r²SCAN+rVV10 run on NpTeI (#59) finished: b-axis hole effective mass = 0.35 m₀, effective hole mass parallel to a = 19 m₀, c-axis hole mass m_h,c = 20 m₀
DFT-r2SCAN run on Sr2Ag2In3 (C2/m) finished: bare intraband plasma frequency ħω_p = 4.20 eV, minimum unscreened plasma energy over polarizations = 3.47 eV, lowest plasmon excitation energy = 10.13 eV, localized surface plasmon resonance quality factor −ε_1/ε_2 at 633 nm = 0.67, absorptance averaged over the solar spectrum in the opaque limit = 34 %, luminous transmittance of a 10 nm thick film = 29 %
DFT-r2SCAN run on scandium ruthenium boride (Sc2Ru5B4) (#55) finished: Drude plasma frequency = 2.20 eV, square root of the mean-square Fermi velocity = 2.94 ×10⁵ m/s, resistivity–mean free path product (ρλ) = 32.3 ×10⁻¹⁶ Ω m², smallest principal plasma frequency = 1.38 eV, largest intraband plasma frequency = 2.80 eV, product of resistivity and electron mean free path along the most favourable axis = 22.3 ×10⁻¹⁶ Ω m²
DFT-HSE06 run on potassium iron indium hydride (KFeInH6) (#149) finished: calculated band gap E_g = 3.22 eV
DFT-r2SCAN run on MgHfPt (P4/nmm) finished: ρ × λ (worst axis) = 22.9 ×10⁻¹⁶ Ω m²
DFT-r2SCAN run on MgTaNi14 intermetallic (#123) finished: density of states at the Fermi level with spin-orbit coupling = 0.93 per eV per atom, binding energy per atom relative to free atoms (SOC included) = 4.65 eV/atom
DFT-r2SCAN run on LaAuO3 (Pbcm) finished: electron effective mass m* = 3.30 m₀
DFT-r2SCAN run on RhIrZn2 (Fm-3m) finished: number of electrons in occupied 4d states per Rh atom = 8.7, occupied Rh 4d band centre relative to E_F = -1.98 eV, number of electrons in occupied 5d states per Ir atom = 8.5, occupied Ir 5d band centre relative to E_F = -2.12 eV, number of electrons in occupied 3d states per Zn atom = 10, occupied Zn 3d band centre relative to E_F = -6.70 eV